r²SCAN+rVV10 gives Cu$_{3}$NbTe$_{2}$Se$_{2}$ [#35] a maximum directional lattice thermal conductivity at room temperature from the Boltzmann transport equation with r2SCAN of 5.52 W m-1 K-1.
r²SCAN+rVV10 predicts that ordered Hg$_{0.2}$Cd$_{0.8}$Se [#160] has a maximum directional lattice thermal conductivity at room temperature from the Boltzmann transport equation with r2SCAN of 1.45 W m-1 K-1.
DFT-r2SCAN predicts that pyrite-type MgSe2 [Pa-3] has a maximum directional lattice thermal conductivity at room temperature from the Boltzmann transport equation with r2SCAN of 6.42 W m-1 K-1 and a r2SCAN gain in phonon thermal conductivity at room temperature with all elements monoisotopic of 6.6 %.
DFT-r2SCAN gives HfOSe [#198] a maximum directional lattice thermal conductivity at room temperature from the Boltzmann transport equation with r2SCAN of 7.93 W m-1 K-1.
DFT-r2SCAN gives B6P [R-3m] a maximum directional lattice thermal conductivity at room temperature from the Boltzmann transport equation with r2SCAN of 209.30 W m-1 K-1.
DFT-r2SCAN gives β-NaGaO$_{2}$ a maximum directional lattice thermal conductivity at room temperature from the Boltzmann transport equation with r2SCAN of 10.52 W m-1 K-1.
DFT-r2SCAN predicts that ordered ZnTe$_{0.25}$Se$_{0.75}$ [#160] has a maximum directional lattice thermal conductivity at room temperature from the Boltzmann transport equation with r2SCAN of 12.49 W m-1 K-1.
r²SCAN+rVV10 gives Au$_{2}$GeF$_{8}$ [#2] a maximum directional lattice thermal conductivity at room temperature from the Boltzmann transport equation with r2SCAN of 3.26 W m-1 K-1.